We ran r²SCAN on HSE06 geometries on a vacancy of Si next to interstitial H in 4H-SiC (space group P63mc) (4H polytype, charge -1, spin 1, on the hexagonal site of Si, about C3v symmetry, nucleus: C with 3 Si at 1.83 Å, with the most spin, mean of 3 alike) (remark: in a test radical the isotropic part was over 25% off the all-electron value) and found that its isotropic HFCC for ¹³C is 74.5 MHz and its ¹³C anisotropic hyperfine parameter b (A∥ = a + 2b) is 23.8 MHz.